| formula | symmetry | system | functional | remark | result |
|---|---|---|---|---|---|
| NH3 on the rutile SnO2(110) facet, hydroxylated with 4.7 terminal and 4.7 bridging OH per nm² | - | 0.78 intact molecules per nm² | r2SCAN+rVV10 | at best metastable, as a reacted form is lower in r2SCAN+rVV10 | deformation energy of the surface 0.17 eV; distortion energy of the adsorbate, E_dist,ads 0.00 eV; adsorbate-slab interaction energy, excluding deformation energies -0.76 eV; nonlocal vdW term of the adsorption energy -0.12 eV; change in zero-point vibrational energy on adsorption 0.09 eV; ω_max of the adsorbate (harmonic) 3599 cm-1 |
| slab of Pca2_1 ZrO2(111) in contact on both sides with the (111) surface of short-circuited rhodium electrodes | - | 6 cation layers thick, fcc Rh strained to match the film, abrupt interfaces, single domain, polarization referenced to cubic fluorite | PBEsol on r2SCAN+rVV10 geometries | not checked against measurements | through-thickness electric field in the film (positive along P, negative against it) 0.7 MV/cm |
| gaseous VCl3(NHMe) | - | name: trichloro(methylamido)vanadium | PBE0-D3(BJ)//ωB97X-D3(BJ) | not checked against measurements; the double hybrid and the other functionals disagree | VIE 8.79 eV |
| rhodium metal | Fm-3m | free-standing (110) slab, 0.67 nm thick,, 5 atomic planes, ordered array of 9.8 F adatoms per nm² on the upper surface | r2SCAN | not checked against measurements; magnetic here, unlike the bulk, perhaps spuriously | adsorption energy per F atom relative to ½ F2 (negative = bound, no ZPE) -2.69 eV |
| fcc iridium | Fm-3m | substitutional Cr dopant | r2SCAN | the same calculation in PBEsol missed its lab check | principal value of the isotropic elastic dipole tensor, P (positive = expansive) -3.6 eV |
| hydroxylated (-111) face of monoclinic-phase HfO2 bearing 2.3 terminal and 2.3 bridging OH groups per square nanometer | - | C atom (bonded to 3 C and Hf; one of 2 alike) of intact adsorbed Hf(MeCp)2Me(OMe), adsorbate coverage of 0.76 per nm² | HSE06 ΔSCF on r2SCAN+rVV10 geometries | its lab check passed, but had no case like this | C 1s binding energy (referenced to the vacuum level of the adsorbate-free surface, calibrated to one measured line) 289.79 eV |
| wurtzite aluminum nitride | - | Ca at the Al position, N↑ − N↓ equivalent to 2 μB at q = +1 and 1 μB at q = 0 | DD-r2SCAN | - | generalised configuration coordinate offset ΔQ between the +1 and 0 charge states 1.46 amu^½ Å; largest single-atom relaxation between charge states +1 and 0 0.14 Å |
| [Fe(C6H5O7)(H2O)3] dissolved in water | - | octahedral, sextet, ligand bound by 1 alcohol O and 2 carboxyl O, protonated at carboxyl O; ligand, in any protonation state: citrate | ωB97M-V/SMD//B3LYP-D4 with 12 explicit outer waters | - | net intrinsic atomic orbital charge of the outer-sphere water molecules 0.10 e |
| antipolar Pbca phase of Hf0.5Zr0.5O2 with 6.25% Ti substitution on the cation sublattice | - | epitaxially strained to the (111) plane of the polar phase at 0% biaxial strain, in its own lowest-energy orientation, single Hf15Zr15Ti2O64 SQS | PBEsol | not checked against measurements | calculated Eg (counting any defect levels) 3.0 eV |
| baddeleyite (zirconium dioxide) | - | Al_{i} migration, path: the lowest for long-range travel within one plane, charge +3 | PBEsol | not checked against measurements | lowest eigenvalue of the saddle-point elastic dipole tensor relative to the orientation-averaged ground state (positive for lattice expansion) -13.3 eV; second-largest eigenvalue of the migration dipole tensor P_sad − ⟨Pgs⟩, ground state averaged over its orientations, positive sign for dilation 8.9 eV; highest principal value of the activation elastic dipole tensor (saddle point minus orientation-averaged ground state, positive for expansion) 16.5 eV |
| pair of neutral Se and Kr atoms in vacuum | - | lowest potential curve found, separated-atom asymptote set to zero | scalar-relativistic Hartree-Fock | not checked against measurements | interaction energy at a separation of 2.2 Å 2.870 eV; interaction energy at a separation of 2.4 Å 2.171 eV; interaction energy at a separation of 2.6 Å 1.237 eV; interaction energy at a separation of 2.8 Å 0.701 eV; interaction energy at a separation of 3 Å 0.394 eV; interaction energy at a separation of 3.25 Å 0.189 eV |
| the gas-phase ion-pair formation e⁻ + B(SMe)3 → B(SMe)2⁺ + SMe⁻ + e⁻ | - | - | CCSD(T)//ωB97X-D3(BJ) | not checked against measurements | 0 K thermochemical limit for the reaction 8.82 eV |
| gas-phase reaction AlMe2(NHMe) → AlMe2 + NHMe | - | - | a collision-limit estimate on r2SCAN-D4//PBE0-D3(BJ) | not checked against measurements | log₁₀ of the upper-bound high-pressure-limit rate coefficient in s⁻¹ at 200 °C -25.0; log₁₀ of the upper-bound high-pressure-limit rate coefficient in s⁻¹ at 300 °C -17.4; log₁₀ of the upper-bound high-pressure-limit rate coefficient in s⁻¹ at 400 °C -12.1 |
| reaction C2H2* + O* → CHC* + OH* on the Ru(10-15) surface | - | - | harmonic transition-state theory on optB88-vdW//rev-vdW-DF2 | the same calculation in rev-vdW-DF2 missed its lab check on barriers | log10 of the forward rate constant in site⁻¹ s⁻¹ at 200 °C and unit coverages -3.2; log10 of the forward rate constant in site⁻¹ s⁻¹ at 300 °C and unit coverages -0.4; log10 of the forward rate constant in site⁻¹ s⁻¹ at 400 °C and unit coverages 1.6; log10 of the reverse reaction rate per site in s⁻¹ at unit coverages and 300 °C -2.0 |
| amorphous InGaZnO4 generated with a cooling rate of 3 K/ps | - | Zn atom (neighbours O at 1.93, 1.98 and 1.99 Å; nearest metal Ga at 2.99 Å; 2.12 Å from the defect) at an O vacancy (charge +1; the missing O was bonded to 1 In, 1 Ga and 2 Zn; nearest metals Ga at 1.8 Å, Zn at 2.1 Å, Zn at 2.5 Å, In at 2.6 Å and Ga at 3.5 Å) | LAK on r2SCAN geometries | not checked against measurements; a learned potential made the glass; it may ionize in a larger cell; the isotropic part lacks core polarization; this form is never the stable one in HSE06 | ⁶⁷Zn isotropic hyperfine parameter A_iso 159 MHz; principal value of A(⁶⁷Zn) with the smallest magnitude 150 MHz; ⁶⁷Zn hyperfine coupling Ayy (intermediate-magnitude principal value) 151 MHz; principal ⁶⁷Zn hyperfine coupling constant of largest magnitude 175 MHz |
| Zn(C2H5)2/Mo(110) adsorption system | - | - | optB88-vdW//rev-vdW-DF2 | the same calculation in rev-vdW-DF2 missed its lab check; some starts fell apart, so it may be short-lived | Ead (negative = bound) -1.71 eV; formation energy relative to Zn(s), CH4(g) and H2(g) 2.00 eV |